Simulation summary

## rock-salt MgO, Fe atom occupying a Mg lattice site, defect charge +1, spin magnetic moment 5 μB
DFT-HSE06 results
Fe–O distance to the 6 nearest O neighbors: 2.05 Å
spring constant along the Fe–O axis for each of the 6 nearest O atoms: 2.2 eV/Å²